DFT results

At the r2SCAN+rVV10 level, initially bare Pt(110), after adsorbing 4.6 Cl per nm² (0.87 nm² cell) (remark: its electronic state is in doubt; r2SCAN+rVV10's magnetism here may be an artefact; this method missed its lab check on level shifts) shows a work function Φ of 5.83 eV and a Φ(modified) − Φ(unmodified) of 0.49 eV. At the HSE06 hybrid DFT level, a nickel-on-lithium substitution in ferroelectric LiNbO$_{3}$ (remark: a charge may not be stable; this method missed its lab check on levels) shows a spectral width of the emission at room temperature (e⁻ capture, initial q = +2) of 0.80 eV. According to RPBE//rev-vdW-DF2, SiH$_{2}$OH* → SiH$_{2}$* + OH* on the Si-terminated (10$\bar{1}$1) surface of hexagonal MoSi$_{2}$ (remark: not checked against measurements; the surface itself rearranges) has a reaction energy for separately adsorbed reactants and products of -0.14 eV. At the RPBE//r2SCAN+rVV10 level, the reaction O-HfCl3* + MeOH → O-HfCl2(OMe)* + HCl (co-reactant's ligand exchange; following O-H* + HfCl4 → O-HfCl3* + HCl; the grafted Hf is bonded to one O and one OH of the surface) on hydroxylated α-cristobalite SiO$_{2}$(101) with 4.9 single silanols per nm² (1.63 nm² surface cell) (remark: not checked against measurements) shows a precursor-state adsorption energy before reaction (negative = bound) of -0.45 eV, an E$_{rxn}$ (separated products vs. separated reactants) of 0.19 eV, a reaction energy at the most stable site found, from separated reactants to separated products of 0.18 eV, an E$_{rxn}$ with the gaseous product still adsorbed, relative to the separated reactants of 0.23 eV and an E$_{des}$ (product) of -0.04 eV.